| Compound | Space group | System | Theory | Remark | Result |
|---|---|---|---|---|---|
| H adatom on free-standing monolayer SnS (puckered) | - | - | HSE06 | such values missed their lab check | transition level above valence band (+1/-1) 1.30 eV; transition level below conduction band (+1/-1) 0.93 eV; transition level relative to the vacuum level (+1/-1) -3.91 eV |
| reaction of gaseous MoCl₅ with 13/4 SiH₃CH₃(g) to give solid MoSi₂, 5/4 SiCl₄(g), 13/4 H₂(g) and 13/4 CH₄(g) | - | - | optB88-vdW//rev-vdW-DF2 | this method missed its lab check, putting depositions too far uphill | electronic reaction energy -5.21 eV; reaction free energy with each gas at 1 bar (200 °C) -6.55 eV; reaction free energy with each gas at 1 bar (300 °C) -6.84 eV; reaction free energy with each gas at 1 bar (400 °C) -7.13 eV |
| 4H-silicon carbide | - | (P_Si–Fᵢ) defect complex, ground-state configuration in each charge state | HSE06 | not checked against measurements | lowest principal value of the elastic dipole (positive if it expands the crystal) (charge 0) 7.3 eV; middle principal value of the elastic dipole (positive if it expands the crystal) (charge 0) 8.9 eV; highest principal value of the elastic dipole (positive if it expands the crystal) (charge 0) 9.8 eV |
| Si substituting for Co at the coincidence interface of Si-terminated CoSi2(111) with N-terminated wurtzite AlN(000-1) | - | 1.10 nm² per antisite atom, 9:13 surface unit cells, rotation angle 13.9°, misfit strains of 0.7% and 0.7% taken up by AlN | r2SCAN | not checked against measurements; an idealized interface, with no sites tried inside the AlN; the conductor would break within itself first | free-surface segregation energy from a substitutional site in bulk CoSi2 (negative if bound) (antisite atom on the CoSi2 fracture surface) -1.48 eV |
| aqueous cleavage of the Si-H bond of Si(BH3⁻)(SiH3)(OH)-H (a cluster model of silicon with boron) by water | - | 3 further explicit waters, in pure water, an alternative to the lowest path found, dissociative path | ωB97M-V/C-PCM//B3LYP-D4 | this method missed its lab check; rough, as a constrained structure stands in for a saddle | Gibbs energy barrier at 25 °C (largest rise from the reactants or any minimum reached first) 154.5 kJ/mol |
| Cu2O(100) with 5.6 bridging OH per nm² (a model of copper's native oxide) | - | reaction O-H* + Mo(NtBu)2(NMe2)2 → O-Mo(NtBu)(NHtBu)(NMe2)2* (Mo(NtBu)2(NMe2)2 = bis(tert-butylimido)bis(dimethylamido)molybdenum), 1.43 nm² cell, gas at 10 Pa | transition-state theory on optB88-vdW//r2SCAN+rVV10 | r2SCAN+rVV10 missed its lab check on sticking probabilities; a higher saddle may lie on the way; an unconfirmed saddle; from a constrained structure, not a true saddle; with estimated vibrations | log10 of the rate constant of the reaction from the adsorbed state in s⁻¹ (250 °C) 5.0 |
| the gas-phase dissociation Zn(acac)⁺ → Zn + acac⁺ (rearranged) | - | acac: acetylacetonato | ωB97M-V//ωB97X-D3(BJ) | not checked against measurements | dissociation energy at 0 K 3.14 eV |
| the gas-phase dissociative ionization e⁻ + SbF5 → SbF4⁺ + F + 2 e⁻ | - | - | CCSD(T)//ωB97X-D3(BJ) | not checked against measurements | thermochemical threshold energy at 0 K 14.14 eV |
| (001)-oriented Si with an otherwise H-saturated 2×1 surface reconstruction | - | reaction CH2CH(CH3)2* → H* + CH2C(CH3)2(g) (β-hydride elimination; the group's β H atom goes to the Si atom that bore the alkyl) at the two atoms of one dimer (Si-CH2CH(CH3)2 and Si-H), A_cell = 2.36 nm² | HSE06-D3(BJ)//r2SCAN+rVV10 with a CCSD(T) cluster correction | not checked against measurements | reaction energy (to the separated products) 1.48 eV; reaction energy (to the adsorbed products, before desorption) 1.25 eV; desorption energy of the gaseous product 0.23 eV |
| Pt(cod) adsorbed on Si-terminated PtSi(011) (axes b < a < c) | - | cod: 1,5-cyclooctadiene | RPBE//rev-vdW-DF2 | the same calculation in rev-vdW-DF2 missed its lab check | formation energy (against Pt(s), CH4(g) and H2(g)) 8.22 eV |
| molybdenum | Im3̄m, cubic | 1/2⟨111⟩ screw dislocation with an O interstitial, Burgers vector b = 1/2⟨111⟩, ξ = ⟨111⟩, linear defect density of 1 per 8.1 Å | PBEsol | - | distance from O to its nearest atom (at the core) 2.1 Å; Löwdin charge of O (at the core) -0.58 e; distance of its best site from the core's centre 1.5 Å; excess Voronoi volume of its best site in the clean core 2.8 % |
| platinum adatom on free-standing monolayer hexagonal BN | - | - | rev-vdW-DF2 | - | most stable charge with Fermi level in mid gap 0.00 e |
| gaseous AsCl2Br | - | name: bromodichloroarsine | ωB97M-V//ωB97X-D3(BJ) | - | change in the cation's energy on relaxing from the neutral's geometry -0.38 eV; change in the anion's energy on relaxing from the neutral's geometry -1.53 eV |
| the gas-phase dissociative electron attachment e⁻ + GaCl2(NH3) → GaCl(NH3) + Cl⁻ | - | - | CCSD(T)//ωB97X-D3(BJ) | not checked against measurements | thermochemical threshold energy at 0 K -0.99 eV |
| transition state for formation of In(SiHCl₂)(CH₃)₂ and CH₄ from In(CH₃)₃ and SiH₂Cl₂ by homogeneous vapor-phase silylation | - | on the S = 0 spin surface | ωB97X-D3(BJ) | - | In-C distance (breaking bond) 2.38 Å; In-C Mayer bond order (breaking bond) 0.55; H-Si distance (breaking bond) 1.83 Å; H-Si Mayer bond order (breaking bond) 0.46; In-Si distance (forming bond) 2.87 Å; In-Si Mayer bond order (forming bond) 0.30 |
| In-Zn-O in the amorphous phase (In:Zn at. ratio 1:5) | - | O atom (bonded to 4 Zn; to 5 Zn without the defect; 2.54 Å from the defect) at an O vacancy holding one H (charge +1; as H on metal; the missing O was bonded to 4 Zn; nearest metals Zn at 2.0 Å, Zn at 2.1 Å, Zn at 2.2 Å, Zn at 2.6 Å and Zn at 3.6 Å) | LAK on r2SCAN geometries | such values missed their lab check; a learned potential made the glass; includes a lasting rearrangement of the glass | quadrupole coupling C_Q of ¹⁷O 5.57 MHz |
| atomic Co adsorbed on Co/Si-terminated CoSi(100) | - | - | rev-vdW-DF2 | this method missed its lab check | formation energy (against Co(s)) 1.12 eV |
| molybdenite (molybdenum disulphide) | P6₃/mmc, hexagonal | (N_S–V_S) defect complex, 2H polytype, at the measured lattice, charge +1, C3v symmetry, atom: the defect's N, with 3 Mo as neighbours | r2SCAN | the structure may be metastable in r2SCAN | single-atom (Einstein) wavenumber (stiffest axis, with all other atoms held) 680 cm-1; single-atom (Einstein) wavenumber (middle axis, with all other atoms held) 677 cm-1; single-atom (Einstein) wavenumber (softest axis, with all other atoms held) 409 cm-1 |
| HZO | P1̄, triclinic | Cu_Hf center, ordered phase of the alloy | r2SCAN | - | distance from the Cu atom to its nearest neighbour, O (charge +3) 1.82 Å; displacement of the Cu atom from the lattice site (charge +3) 0.64 Å; distance from the Cu atom to its nearest neighbour, O (charge +1) 1.82 Å; displacement of the Cu atom from the lattice site (charge +1) 0.76 Å; distance from the Cu atom to its nearest neighbour, O (charge -3) 1.92 Å; displacement of the Cu atom from the lattice site (charge -3) 0.91 Å |
| O-deficient Y-doped monoclinic Hf₀.₅Zr₀.₅O₂ (P21/c), 6.25% of cations replaced by Y, 1.56% of O sites vacant to balance the dopant and 3.12% more vacant and uncompensated | - | zero stress, one Hf₁₅Zr₁₅Y₂O₆₁ special quasirandom structure (SQS) | HSE06 on r2SCAN+rVV10 geometries | not checked against measurements; a structure wasn't relaxed in its final electronic state; an electronic state is unsure | calculated band gap (counting any defect levels) 1.36 eV |
| gaseous [V(vinyl)4]2 | - | - | ωB97M-V//PBE0-D3(BJ) | a ground state's spin is unsure; a species has a lower, rearranged form | ground-state spin multiplicity 3 |
| Sb diffusion along the Σ5(310)[001] STGB in fcc Cu | - | - | RPBE | the same calculation in r2SCAN missed its lab check | segregation energy from its most stable site in bulk Cu (negative if bound) -0.83 eV |
| gallium(III) phosphide | F4̄3m, cubic | coherent (111) twin boundary, ortho-twin | r2SCAN | - | expansion normal to the fault 0.015 Å; step in an electron's potential energy across the fault (going towards the cation face) -0.005 eV |
| amorphous SiOCN with 11 at.% H (Si₄₀O₄₀N₁₈C₁₀H₁₄ model) | - | reaction Si-C + HF → Si-F + H-C of one molecule with one Si-C bond, mean from a sample of 3 typical bonds | r2SCAN on r2SCAN+rVV10 geometries | the same calculation in r2SCAN+rVV10 missed its lab check on reaction energies; the glass is a bond-switching model | reaction energy (from the free gas and the empty glass, negative if favourable) -0.49 eV |